First-principles data

Ca₂Ga₄Pt₃Zn (space group P4̄m2, #115) was studied in DFT-r2SCAN, where its Fermi-level density of states equals 0.45 per eV per atom. Within DFT-r2SCAN, AlAu₄Y₂Zn₃ (space group P4̄m2, #115) is found to have a Fermi-level density of states of 0.47 per eV per atom. Mo₂P (space group P2₁/m, #11) was studied in DFT-r2SCAN, where its Fermi-level density of states equals 0.50 per eV per atom. Within DFT-r2SCAN, AgAu₂Ga₂Y (space group P3̄m1, #164) is found to have a Fermi-level density of states of 0.44 per eV per atom.